DFT results

- Sc₃Cu₂AgSe₆ (P3̄1m, trigonal): r²SCAN bulk modulus 76 GPa
- Hf3TiIn (Cmcm): HSE bulk modulus 108 GPa
- SrAgAl6 (P4/mmm): PET-OMAD-S (machine-learned potential) bulk modulus 62 GPa
- Zr₅C₄N (Immm, orthorhombic): PET-OMat-S (machine-learned potential) bulk modulus 218 GPa